Computed values

With WC, we obtain for AlMn3Ni4 (Im-3m) (remark: doubtful: it includes the strain energy of another functional's geometry) a ΔH_mix relative to NiAl (Pm-3m) and NiMn (Pm-3m) of -3.558 meV/atom.